First-principles data

Task: estimate the rev-vdW-DF2 result for In5Ga3Se8 (P3m1) (uniaxial strain ∥ [11-20]: -1%).
Answer: electron effective mass 0.07 m_e

Task: estimate the r²SCAN+D3(BJ) result for C4H10Te (P1).
Answer: electron effective mass 0.78 m_e